Computed values

monoclinic HfO$_2$, La substituting for Hf complexed with an O vacancy defect (LaHf–VO), oxygen site having 3 hafnium neighbours, mean distance 2.08 Å, excess of spin-up over spin-down worth 0 μB at charge +1 and 1 μB at charge 0 by DD-r2SCAN (remark: such values missed their lab check) -> ΔE$_{rel}$ at q = +1, initial geometry q = 0 1.27 eV, Huang–Rhys factor in charge state +1, starting from the geometry of charge state 0 41, accepting-mode phonon energy ħΩ for charge state +1, along the +1/0 configuration coordinate 26 meV, ΔE$_{rel}$ at q = 0, initial geometry q = +1 1.32 eV, Huang–Rhys factor in charge state 0, starting from the geometry of charge state +1 39, accepting-mode phonon energy ħΩ for charge state 0, along the +1/0 configuration coordinate 29 meV